Ca₂NiPd₂ (space group Immm, #71), (013) slab, spin polarisation off
functional: r2SCAN meta-GGA
work function Φ: 3.22 eV

Pr₂Rh₂Cu (space group Cmce, #64), (112) slab
functional: r2SCAN meta-GGA
work function Φ: 3.44 eV

Ti₅InSb₂ (space group I4/mcm, #140), (101) slab
functional: r2SCAN meta-GGA
work function Φ: 3.97 eV

YRhSi (space group Pnma, #62), (101) slab
functional: r2SCAN meta-GGA
work function Φ: 2.87 eV